DFT results

SnRh3Li2(10-12) slab [No. 164]; r2SCAN+rVV10; workfunction 4.0 eV
Co4MgPr [No. 216]; r2SCAN; density 7.34 g/cc; E_hull (compound itself excluded from the hull) 119 meV atom⁻¹
ordered Hg0.2Cd0.8S [No. 160], point defect H_i; r2SCAN, against HSE06's band edges; formation energy of H_i⁺ at the VBM -0.05 eV
Hf6In3C4 [P-6m2], (0001) surface; the study of adsorption in HSE06+D4 (starting from r2SCAN's structures); energy change on hydrogen adsorption using the HSE06 hybrid functional with Grimme's D4 dispersion 0.28 eV
GaZn2AgO4(101) slab [No. 121]; r2SCAN; surface energy γ 0.9 J m-2
Zr3As [No. 86]; r2SCAN; modulus of rigidity (G) 63 GPa; modulus of elasticity 161 GPa
SnFe3Ge [No. 166]; r2SCAN; net magnetization 1.4 μB per atom
Ru7Zr4As6(321) slab [No. 229]; r2SCAN; surface energy γ 1.8 J m-2
In3AgPdRh4Mn3 [No. 4]; r2SCAN; modulus of rigidity (G) 61 GPa; modulus of elasticity 161 GPa
VCuK2Se4 [No. 70], point defect v_Cu^0, Cu-rich; r2SCAN+rVV10; E_f 1.3 eV
ThCs2O3 [No. 63]; r2SCAN+rVV10; modulus of rigidity (G) 12 GPa; modulus of elasticity 32 GPa
orthorhombic W3Fe2O12; r2SCAN+U; bulk elastic modulus 37 GPa
wurtzite ZnS [No. 186]; r2SCAN; density 4.13 g/cc; E_hull (compound itself excluded from the hull) -597 meV atom⁻¹; E_coh 3.19 eV/atom [expt.: density 4.09 g/cm³ (wurtzite 2H, X-ray density); ZnS (zincblende, F-43m): cohesive energy 3.11 eV per atom]
Ti35N36 [No. 162]; r2SCAN; bulk elastic modulus 289 GPa
Nb3LaO9(100) slab [No. 51]; PBEsol; surface energy γ 1.0 J m-2
Hf2LiS3 [No. 70]; r2SCAN; E_form -1.6 eV/atom
Bi2Mg5Te2 [No. 137]; r2SCAN+rVV10; atomic volume 32 Å³/atom
ordered Ba0.5Ca0.5Sn(120) slab [No. 31]; r2SCAN; surface energy γ 0.5 J m-2
Nb5Ru3O16 [No. 1]; r2SCAN; E_form -2.3 eV/atom
PdBeI4 [No. 72]; G0W0 with spin-orbit coupling; theoretical bandgap 2.7 eV
Bi2O5S [No. 1]; r2SCAN+rVV10; modulus of rigidity (G) 36 GPa; modulus of elasticity 89 GPa
VFeO4 [No. 215]; r2SCAN; density 4.00 g/cc; E_hull (compound itself excluded from the hull) 108 meV atom⁻¹; E_coh 5.51 eV/atom [expt.: VFeO4 (phase not stated): density 3.65 g/cm³ (crystalline phase)]
BiCsO2(01-12) slab [No. 148]; r2SCAN+rVV10 (remark: perhaps lowered by a distortion); surface energy γ 0.3 J m-2
Nb4ErSe8 [No. 194]; r2SCAN+rVV10; bulk elastic modulus 69 GPa